CuSn2As3 (space group Cc), (010) surface by DFT-r2SCAN → work function 4.69 eV
BiSc8S4 (space group I4/m, No. 87), (110) surface plane by r²SCAN+rVV10 → work function 3.08 eV
Mn13Fe2 (space group P-1, No. 2), (001) surface plane by DFT-r2SCAN → work function 4.31 eV
HgSn3SbP (space group P21/m), (100) surface by r²SCAN+rVV10 → work function 4.04 eV
SrPd2Al5 (space group Immm), (011) surface by DFT-r2SCAN → work function 2.85 eV
MnPt8 (space group I4/mmm), (411) surface by DFT-r2SCAN → work function 5.37 eV
Y3BiTe2 (space group Immm, No. 71), (103) surface plane by DFT-r2SCAN → work function 3.15 eV
Ti4TaAl3 (space group I4/mcm, No. 140), (101) surface plane by DFT-r2SCAN → work function 3.99 eV
TbAl4 (space group Imma, No. 74), (101) surface plane by DFT-r2SCAN → work function 4.08 eV
T1-pentamolybdenum trisilicide, (110) surface plane by DFT-r2SCAN → work function 4.78 eV
Ag4ZnGa (space group Pnma, No. 62), (001) surface plane by RPBE → work function 4.23 eV
Ag8Se (space group I4/mmm, No. 139), (301) surface plane by r²SCAN+rVV10 → work function 4.60 eV